Computed values

crystal  space group  system  method  remark  electron effective mass m* [m_0]
delafossite CuTaN₂  R3̄m  (101̄0) plane strained biaxially by +1.6%  GGA-PBE  doubtful  0.39